Calculated properties

According to r²SCAN+rVV10, Mn4AlGeC2 (P-6m2) has a shear modulus G of 81 GPa and an elastic modulus of 211 GPa.
At the DFT-r2SCAN level, hexagonal ZrMoN$_{2}$ (P6$_{3}$/mmc) shows a shear modulus G of 126 GPa and an elastic modulus of 330 GPa.
According to DFT-r2SCAN, tetragonal ZrSiTe (zirconium silicon telluride) (P4/nmm) has a shear modulus G of 34 GPa and an elastic modulus of 80 GPa.
According to DFT-r2SCAN, Eu4Bi2O (I4/mmm) has a shear modulus G of 29 GPa and an elastic modulus of 71 GPa.
According to DFT-r2SCAN, hexagonal PdBi (P6$_{3}$/mmc) has a shear modulus G of 26 GPa and an elastic modulus of 72 GPa.
According to r²SCAN+U, trigonal Mg$_{2}$ZnO$_{3}$ (P$\bar{3}$m1) has a shear modulus G of 104 GPa and an elastic modulus of 261 GPa.
At the DFT-r2SCAN level, rhombohedral Y$_{6}$IrO$_{12}$ (R$\bar{3}$) shows a shear modulus G of 72 GPa and an elastic modulus of 186 GPa.
At the DFT-r2SCAN level, orthorhombic Ga$_{2}$HfO$_{5}$ (Cmcm) shows a shear modulus G of 68 GPa and an elastic modulus of 179 GPa.
According to DFT-r2SCAN, stannite copper cadmium tin sulfide (I$\bar{4}$2m) has a shear modulus G of 26 GPa and an elastic modulus of 69 GPa.
At the DFT-r2SCAN level, monoclinic Mn$_{6}$AlSi (C2/m) shows a shear modulus G of 66 GPa and an elastic modulus of 160 GPa.
At the DFT-r2SCAN level, rhombohedral SrCu$_{3}$Se$_{3}$ (R$\bar{3}$) shows a shear modulus G of 21 GPa and an elastic modulus of 55 GPa.
At the DFT-r2SCAN level, CCeCo₂Ge (#63) shows a shear modulus G of 82 GPa and an elastic modulus of 208 GPa.